elementary step CH3OH* → CH3O* + H* on CH2CHCHCH2-covered Ru(0001) with 2.0 preadsorbed CH2CHCHCH2 per nm², 1.02 nm² cell | RPBE//rev-vdW-DF2 | activation energy of the reverse reaction from the separately adsorbed products 1.19 eV
Ir(100) slab, initially bare, with I surface coverage of 6.8 atoms per square nanometre, reaction I(g) → I(surface), 1.18 nm² cell | rev-vdW-DF2//r2SCAN+rVV10 (remark: r2SCAN+rVV10 missed its lab check) | mean reaction energy between zero coverage and this coverage -2.99 eV
the reaction SiH3Cl* → SiH3* + Cl* on Si-terminated NbSi2(10-12) precovered with 13.7 Si per nm², 1.53 nm² cell | rev-vdW-DF2 (remark: this method missed its lab check on clean surfaces' barriers; the layer has a lower arrangement that the search missed; it binds differently on the clean surface) | ΔΔE_TS (covered − clean, each vs. gas phase) 1.00 eV
wurtzite cadmium selenide, niobium dopant on a cadmium site (NbCd) | DFT-HSE06 (remark: spin-orbit coupling matters here, and is left out; less sure for a partly filled d or f shell) | ε(2+/1+) − Ev 0.60 eV | Ec − ε(2+/1+) 0.99 eV
alpha-alumina, zirconium–hafnium defect pair (ZrAl–HfAl), charge -1, spin 1/2, about C1 symmetry, nucleus: Zr with 6 O at 2.08 to 2.23 Å, part of the defect and with the most spin | r2SCAN on HSE06 geometries (remark: hardly checked against measurements for such a metal; the orbital term is left out, and may be large; the isotropic part lacks core polarization; in a test radical the isotropic part was over 25% off the all-electron value) | ⁹¹Zr anisotropic hyperfine coupling constant b (A∥ = a + 2b) 11.0 MHz
clean (101) facet of anatase TiO2, reaction ZnEt* → Zn* + Et* (further dissociation; following ZnEt2 → ZnEt* + Et*; the grafted Zn is bonded to two O of the surface), 1.16 nm² cell | ωB97M-V//r2SCAN+rVV10 (remark: not checked against measurements) | energy of reaction 1.25 eV | ΔEr to the product at the lowest-energy site found 1.17 eV
La2O3(0001) (hexagonal, hydroxylated, 10.0 OH/nm²), surface O atom (bonded to H and 2 La, and to Ti of the adsorbate; 0.1 Å above the adsorbate-free surface's top heavy atom) beside the adsorbed product of the step O-H* + Ti(NMe2)4 → O-Ti(NMe2)3* + HNMe2, coverage 0.83 per nm² | r2SCAN+rVV10 (remark: one of several forms of this termination; the surface is metastable, as it has a lower form; the product may have lower forms) | bonded O–H distance 0.96 Å | minimum O–La bond length 2.52 Å | longest O-La bond distance 2.65 Å | surface–adsorbate O–Ti bond length 2.12 Å
the reaction Ni(iPr-dad)2* → Ni(iPr-dad)* + iPr-dad* on Al-terminated Ni2Al3(10-11), iPr-dad: 1,4-diisopropyl-1,4-diazabutadiene | rev-vdW-DF2 (remark: this method missed its lab check; the path may rise further; only an estimate, as no saddle converged) | transition-state energy relative to the adsorbed reactant 1.12 eV | saddle-point energy with respect to the gaseous reactant -1.42 eV
F on O's site in amorphous Ga-Zn oxide (Ga:Zn = 1:2), mean over sites | HISS (remark: a learned potential made the glass; not checked against measurements) | reaction energy ΔE for V_O (charge 0) + ½F2 → filled site (charge +1) with EF at the conduction band minimum (negative if favourable) -4.16 eV | reaction energy ΔE for V_O (charge +2) + ½F2 → filled site (charge +1) with EF at the conduction band minimum (negative if favourable) -5.79 eV
an N vacancy with added S near the interface of Al2O3 on GaN(0001), 1.5 Å into the GaN from interface 1, the Ga face, (0001), of GaN against Al2O3 | HISS (remark: one site in one model; the defect moves or rebonds away from this site; includes a wider rearrangement of the stack; a lower state of another sort isn't counted; not checked against measurements) | S BE w.r.t. isolated atom (Fermi level at GaN VB maximum, positive = bound) 0.59 eV
aqueous cleavage of the P-O bond of PO(OH)2-OPO(OH)2 (a cluster model of phosphosilicate glass) by F⁻, 3 further explicit waters, etchant at 1 mol/L, associative path | ωB97M-V/SMD//B3LYP-D4 (remark: this method missed its lab check) | Gibbs energy change ΔG for forming the prereaction complex from the separated reactants at 25 °C -56.4 kJ/mol
Al/H co-substituted polar orthorhombic HfO2, Al at 3.12% of the cation sublattice and H at 1.56% of the anion sublattice, stress-free, one quasi-random Hf31AlO63H cell, uniform polarization reversal with oxygen crossing the cation planes, through Pbcm | DFT-PBEsol (remark: not checked against measurements) | energy barrier to polarisation reversal, ΔEb 161.2 meV per formula unit | total energy change on polarization reversal with the dopant configuration frozen 16.7 meV per formula unit | Psp (half the switching charge along c) 70.2 μC cm⁻²